Computed values

Task: estimate the rev-vdW-DF2 result for the reaction MoO2(acac)* → MoO(acac)* + O* on Mo(110) (acac: acetylacetonate) (remark: the barrier may be too low, as DFT didn't follow the whole path).
Answer: Mo-O bond length in the transition state (breaking bond) 2.63 angstrom, ν‡ (magnitude of the imaginary frequency, fixed slab) 42 cm^-1, net charge on the adsorbate at the saddle point (Bader partitioning) -2.20 e and ZPE difference between transition state and initial state 0.03 eV